With SevenNet-l3i5 (machine-learned potential), we obtain for hexagonal perovskite RbNiCl3 (biaxial ε∥ = -1.5%, (0001) plane) a softest optical mode frequency at q = 0 (negative if unstable) of 41.54 cm^-1.

Calculations on Hg2 S1 Te3 Zn2 in Pm, monoclinic with Stillinger-Weber (force field) yield a softest optical mode frequency at q = 0 (negative if unstable) of 32.10 cm^-1.

With GGA-PBEsol, we obtain for O4 Si1 Sn1 in Cmmm, orthorhombic (biaxial ε∥ = +1%, (010) plane) a softest optical mode frequency at q = 0 (negative if unstable) of 152.0 cm^-1, a mean clamped-ion dielectric constant of 4.176 and a directionally averaged long-wavelength refractive index of 2.044.

With MACE-MPA-0 (machine-learned potential), we obtain for Ag1 Bi1 Ca2 O4 in Pmc2_1, orthorhombic a softest optical mode frequency at q = 0 (negative if unstable) of -75.30 cm^-1.

With SevenNet-0 (machine-learned potential), we obtain for Ni2BiSb in P-6m2 a softest optical mode frequency at q = 0 (negative if unstable) of 81.54 cm^-1.

Calculations on NbAs in I41md (+2% biaxial strain in the (001) plane) with GGA-PBE yield a softest optical mode frequency at q = 0 (negative if unstable) of 135.5 cm^-1.

Calculations on Mo1 W1 in Cmmm, orthorhombic with GGA-PBEsol yield a softest optical mode frequency at q = 0 (negative if unstable) of 144.6 cm^-1.

Calculations on CdI2-type MgCl2 ((0001) plane strained biaxially by +1.5%, remaining dimensions unchanged) with r2SCAN+D3(BJ) yield a softest optical mode frequency at q = 0 (negative if unstable) of 160.3 cm^-1.